DFT results

CsTe2S4 (space group P1) by r2SCAN meta-GGA (remark: with spin-orbit coupling) -> decomposition energy (negative if stable) 45 meV per atom
rhombohedral ZnIn2SnO6 (space group R3) by r2SCAN+rVV10 -> decomposition energy (negative if stable) 34 meV per atom
tetragonal Mo3Si4 (space group I4/mmm) by r2SCAN meta-GGA -> decomposition energy (negative if stable) 250 meV per atom, cohesive energy Ec 5.28 eV atom⁻¹, DOS(EF) 0.63 per eV per atom
tetragonal NaBaNb2O6 (space group P4/mmm) by r2SCAN meta-GGA -> decomposition energy (negative if stable) -3 meV per atom, cohesive energy Ec 6.24 eV atom⁻¹, DOS(EF) 0.19 per eV per atom
Nd3Cu3Bi4 (space group I-43d) by r2SCAN meta-GGA (remark: with spin-orbit coupling) -> decomposition energy (negative if stable) 60 meV per atom
cubic SnGe7Te8 (space group Fm-3m) by r2SCAN+rVV10 (remark: with spin-orbit coupling) -> decomposition energy (negative if stable) 52 meV per atom
cubic MgPtBi (space group F-43m) by r2SCAN meta-GGA (remark: with spin-orbit coupling) -> decomposition energy (negative if stable) 53 meV per atom
orthorhombic NaBiHf2O6 (space group Imm2) by HSE06 hybrid DFT (remark: with spin-orbit coupling) -> decomposition energy (negative if stable) 46 meV per atom